CdSiP2 (space group I-42d); v2-sregTM; theoretical largest energy gap near the Fermi level 1.436 eV; theoretical highest occupied to lowest unoccupied eigenvalue gap 1.436 eV; vs experiment: band gap = 2.2 eV
La3LuO6 (space group Pm), neutral vacancy on the O sublattice (site 2 of 6), 30-atom supercell; DFT-r2SCAN; theoretical largest energy gap near the Fermi level 3.126 eV; theoretical highest occupied to lowest unoccupied eigenvalue gap 0.506 eV
CdPdPt2O6 (space group Cmmm), Al-for-Cd substitution, 1/4 substitution; DFT-HSE06; theoretical largest energy gap near the Fermi level 1.735 eV; theoretical highest occupied to lowest unoccupied eigenvalue gap 0.000 eV
CuHfNS (space group R-3m); B3PW91; theoretical largest energy gap near the Fermi level 2.232 eV; theoretical highest occupied to lowest unoccupied eigenvalue gap 2.232 eV
La3SO3 (space group R-3), As-for-S substitution, 1/4 substitution; DFT-HSE06; theoretical largest energy gap near the Fermi level 0.787 eV; theoretical highest occupied to lowest unoccupied eigenvalue gap 0.343 eV; net spin magnetisation per cell 1 Bohr magnetons; highest spin moment of any atom 0.029 Bohr magnetons
BeCdGeO4 (space group I-4), Al substituting for Be, 1 in 5; DFT-r2SCAN; theoretical largest energy gap near the Fermi level 2.847 eV; theoretical highest occupied to lowest unoccupied eigenvalue gap 0.000 eV
AlHfNbO6 (space group P42nm), neutral Nb vacancy, 36-atom cell; RS-DDH; theoretical largest energy gap near the Fermi level 2.363 eV; theoretical highest occupied to lowest unoccupied eigenvalue gap 2.363 eV; net spin magnetisation per cell 5 Bohr magnetons; highest spin moment of any atom 1.110 Bohr magnetons
Hf2ZrTiS8 (space group P3m1), neutral vacancy on the Hf sublattice (site 1 of 2), 36-atom supercell; r2SCAN+D3(BJ)-ATM; theoretical largest energy gap near the Fermi level 0.606 eV; theoretical highest occupied to lowest unoccupied eigenvalue gap 0.606 eV